Calculated properties

Crystal; Space group; Theory; Result
Ba2MgPt4Ga3; P-4m2, no. 115; r2SCAN; "unscreened plasma energy of free electrons 4.58 eV; least unscreened plasma energy over polarisations 3.66 eV; lowest plasmon 11.85 eV; plasmonic quality −ε1/ε2 at 633 nm 0.33; sunlight absorbed by an opaque piece 38 %; daylight through a 10 nm film 36 %"
UNiGa; P-62m, no. 189; r2SCAN; "unscreened plasma energy of free electrons 1.60 eV; least unscreened plasma energy over polarisations 1.33 eV; lowest plasmon 14.97 eV; sunlight absorbed by an opaque piece 42 %; daylight through a 10 nm film 19 %; width of hyperbolic range 0.00 eV"